We ran PBEsol on HSE06 geometries on a nearest-neighbor Ge_Si–Si_i pair in diamond cubic elemental silicon (space group Fd-3m, #227) (charge +1, spin 1/2, about Cs symmetry, nucleus: Si with 4 Si at 2.35 to 2.46 Å and 1 Ge at 2.43 Å, 2.42 Å from the atom with the most spin) (remark: this charge is never the stable one; the isotropic part lacks core polarization) and found that its isotropic ²⁹Si hyperfine parameter A_iso is -35.7 MHz and its anisotropic ²⁹Si hyperfine constant b (A∥ = a + 2b) is -2.15 MHz.